First-principles data

formula; space group; theory; result
Zn3V2TeO10; P21/c; r2SCAN; "Bader partial charge averaged over Zn sites 1.42 e; Bader partial charge averaged over V sites 2.28 e; Bader partial charge averaged over Te sites 2.43 e; Bader partial charge averaged over O sites -1.13 e"
tetragonal FeRh3Ir12; No. 123; r2SCAN; "Bader partial charge averaged over Fe sites 0.90 e; Bader partial charge averaged over Rh sites 0.17 e; Bader partial charge averaged over Ir sites -0.12 e"